amorphous form of InGaZnO4, O atom (of a hydroxyl; neighbours Zn at 1.93 Å (which has 4 O), In at 2.25 Å (5 O), In at 2.33 Å (4 O); H at 0.973 Å; 0.97 Å from the defect) at interstitial H (charge -1; as a hydroxyl; nearest metals Zn at 2.4 Å, Ga at 2.6 Å, In at 2.6 Å, In at 2.9 Å and Zn at 3.2 Å) / HSE06 ΔSCF on r2SCAN geometries (remark: a learned potential made the glass; it may ionize in a larger cell; metals trap two of the electrons, and in HSE06 such forms are almost never as stable as charge +1; includes a lasting rearrangement of the glass; without the cell's charged background, about 0.2 eV higher per unit of positive charge) / O 1s XPS binding energy shift vs. the mean over O atoms in the defect-free film: 1.16 eV